Calculated properties

BaCaRuO4 (I4mm, No. 107) / DFT (LDA) / net moment: 0.0 μB per atom
TiReS2Se2 (P-6m2, No. 187), (0001) biaxial strain, ε = -2.25% / vdW-DF (remark: doubtful) / net moment: 0.1 μB per atom
MnFePtNi (Pmmm, No. 47), (001) biaxial strain, ε = -1.6% / DFT (PBEsol) / net moment: 0.0 μB per atom
NaNiTiF6 (P321, No. 150) / PBE+U / net moment: 0.1 μB per atom
Mg2MnFe2O5 (P1, No. 1) / DFT (r2SCAN) / net moment: 0.0 μB per atom
chromium mononitride (CrN) (I4/mmm, No. 139), under biaxial strain of +2.4% in the (001) plane, other dimensions fixed / DFT (r2SCAN) / net moment: 0.0 μB per atom
CaNiSi2O6 (C2/c, No. 15) / DFT (PBEsol) / net moment: 0.2 μB per atom
Sb2Cr2O7 (Fd-3m, No. 227) / DFT (r2SCAN) / net moment: 0.7 μB per atom
rhombohedral BFO, P = 2 GPa / PBEsol+U / net moment: 0.0 μB per atom [experiment: BiFeO3 (perovskite): saturation moment per atom 0.01 μB (in a saturating field, 5 K, weak ferromagnetism of canted antiferromagnet, epitaxial film, SQUID magnetometry)]
Li3Cr3FeO8 (P-1, No. 2) / DFT (r2SCAN) / net moment: 0.2 μB per atom
rutile VO2 (P42/mnm), +0.8% biaxial strain in the (100) plane / DFT (PBEsol) / net moment: 0.3 μB per atom
In2Mn2N3Cl3 (P-6m2, No. 187), in the unit cell of Y2Mn2N3Cl3 / PBE+U / net moment: 0.8 μB per atom
MnFePtNi5 (Immm, No. 71), -1% axial strain in the [001] direction / DFT (PBEsol) / net moment: 1.2 μB per atom
MnZn (Pm-3m) / DFT (LDA) (remark: not the ground state) / net moment: 0.0 μB per atom
KCoAs3O9 (Cc, No. 9) / PBE+U / net moment: 0.2 μB per atom
RbFe4O5F (C2/m) / PBE+U / net moment: 0.0 μB per atom